Computed values

pristine W(110), bis(ethylbenzene)molybdenum adsorbed on a full inhibitor layer of butanethiol (bound by BuSH → C4H9S* + ½ H2; 6.1 per nm²), surface cell area 1.48 nm² by r2SCAN+rVV10 => shortest distance from the molecule's H to an inhibitor's C 2.63 Å, height of the precursor's Mo above the undisturbed layer's top heavy atom 4.0 Å, net Bader charge of the adsorbed molecule 0.01 e
pristine Cu(111), trihydrido(trimethylamine)aluminium adsorbed on a full inhibitor layer of aniline (bound by aniline → C6H6N* + ½ H2; 5.4 per nm²), less one molecule per cell,, surface cell area 1.48 nm² by r2SCAN+rVV10 => shortest distance from the molecule's H to an inhibitor's C 2.63 Å, height of the precursor's Al above the undisturbed layer's top heavy atom 3.6 Å, net Bader charge of the adsorbed molecule 0.00 e